DFT results

an antiparallel bilayer of H-WTe2 on SnS2 with its upper layer shifted 7/12 of the cell's long diagonal from AbC CbC stacking, sites lettered from the bottom, anions in capitals, strained to a common lattice, AbC AcA is at 1/3 by r2SCAN+rVV10 (remark: not checked against measurements; rough, as the gap is nearly or fully closed) -> energy relative to AbC AcA stacking 29.83 meV per unit cell, interlayer spacing between the facing atomic planes 3.447 Å, electrostatic potential step (vacuum above minus below) 186.9 mV